According to r2SCAN+SOC, a neutral Hf-on-Ti antisite (3-fold site) in Ti3HfC2 (P6_3/mmc, hexagonal) (48-atom cell) has a density of states within about 0.4 eV of the Fermi level of 0.578 states/eV per atom.
According to DFT-PBEsol, Mn (manganese) (P6/mmm, hexagonal) has a density of states within about 0.4 eV of the Fermi level of 1.169 states/eV per atom.
At the r2SCAN+rVV10 level, Te-site As in Pt2Se3Te (P2/m, monoclinic) (1 in 4) shows a density of states within about 0.4 eV of the Fermi level of 0.218 states/eV per atom.
At the r2SCAN+SOC level, W5Ta4 (I4/mmm, tetragonal) shows a density of states within about 0.4 eV of the Fermi level of 0.672 states/eV per atom.
At the BEEF-vdW level, Co4Hg3CuS8 (R-3m, rhombohedral) shows a density of states within about 0.4 eV of the Fermi level of 0.455 states/eV per atom.
At the rVV10 level, HfZrNb2S8 (C2/m) shows a density of states within about 0.4 eV of the Fermi level of 0.386 states/eV per atom.
According to DFT (LDA), N-site P in CaNiN (calcium nickel nitride) (P4_2/mmc, tetragonal) (1 in 8) has a density of states within about 0.4 eV of the Fermi level of 0.501 states/eV per atom.
According to DFT (r2SCAN), a neutral In-on-Sr antisite in InSr2 (I4/mmm, tetragonal) (27-atom cell) has a density of states within about 0.4 eV of the Fermi level of 0.706 states/eV per atom.
At the LDA+SOC level, C15 TiCo2 (Fd-3m) shows a density of states within about 0.4 eV of the Fermi level of 1.427 states/eV per atom.
At the hybrid DFT (HSE06) level, SnSi4Ge5 (R3m, rhombohedral) shows a density of states within about 0.4 eV of the Fermi level of 0.027 states/eV per atom.
According to r2SCAN+rVV10, a neutral Ag-on-Cu antisite in L12-ordered Cu3Ag (32-atom cell) has a density of states within about 0.4 eV of the Fermi level of 0.293 states/eV per atom.
At the DFT-PBEsol level, a neutral Ga-on-Fe antisite in Mn6FeGaN2 (Fm-3m) (40-atom cell) (remark: doubtful) shows a density of states within about 0.4 eV of the Fermi level of 0.882 states/eV per atom, a spin polarisation near the Fermi level of -10.65 %, a net spin moment of the cell of 6.082 μB and a largest spin moment on one atom of 2.575 μB.
According to DFT (r2SCAN), Ni-site Pd (site 3 of 5) in Ni9Co3Fe4 (P-4m2, tetragonal) (11.1% Pd) has a density of states within about 0.4 eV of the Fermi level of 0.582 states/eV per atom, a spin polarisation near the Fermi level of -51.68 %, a net spin moment of the cell of 23.22 μB and a largest spin moment on one atom of 3.263 μB.
At the DFT (r2SCAN) level, Cd substituting for In (site 3 of 3) in In3N2P (Cmc21) (1 in 12) shows a density of states within about 0.4 eV of the Fermi level of 0.122 states/eV per atom.
According to DFT (r2SCAN), NbTa2Hf3C6 (P3m1, trigonal) has a density of states within about 0.4 eV of the Fermi level of 0.238 states/eV per atom.
According to PBEsol+SOC, Co2Mn3Te6 (R-3, rhombohedral) has a density of states within about 0.4 eV of the Fermi level of 0.793 states/eV per atom, a largest spin moment on one atom of 3.133 μB and a largest orbital moment on one atom, in size of 0.067 μB.
At the DFT (r2SCAN) level, a neutral V-on-Al antisite in V2AlN (R-3m) (28-atom cell) shows a density of states within about 0.4 eV of the Fermi level of 0.826 states/eV per atom.
According to DFT (r2SCAN), a neutral Al-on-Pd antisite in Al4PdPt3Ca2 (P-4m2, tetragonal) (40-atom cell) has a density of states within about 0.4 eV of the Fermi level of 0.454 states/eV per atom.
According to DFT-PBEsol, W-site Ta in CuWO4 (copper tungstate) (P2_1/c, monoclinic) (1 in 4) (remark: not the ground state; doubtful: the moment doesn't fit the electron count, so bands are partly filled on this k-mesh) has a density of states within about 0.4 eV of the Fermi level of 0.370 states/eV per atom, a spin polarisation near the Fermi level of -4.56 %, a net spin moment of the cell of 2.791 μB and a largest spin moment on one atom of 0.505 μB.
According to DFT-PBEsol, N-site B (next to 6 W) in MoW2N3 (P-6m2, hexagonal) (1 in 12) has a density of states within about 0.4 eV of the Fermi level of 0.474 states/eV per atom.
According to DFT (r2SCAN), O-site C (site 1 of 2) in Zr4O (R-3, rhombohedral) (1 in 6) has a density of states within about 0.4 eV of the Fermi level of 0.633 states/eV per atom.
According to DFT-PBEsol, Te substituting for S (next to 2 Sn and 1 Zr) in ZrSn3S4Se4 (C2/m) (1 in 8) has a density of states within about 0.4 eV of the Fermi level of 0.212 states/eV per atom.
At the DFT-PBEsol level, Pt2CoCr (P4/mmm, tetragonal) (remark: doubtful) shows a density of states within about 0.4 eV of the Fermi level of 1.067 states/eV per atom, a spin polarisation near the Fermi level of 77.09 % and a largest spin moment on one atom of 2.575 μB.
According to r2SCAN-L, B2 NiAl (Pm-3m) has a density of states within about 0.4 eV of the Fermi level of 0.456 states/eV per atom.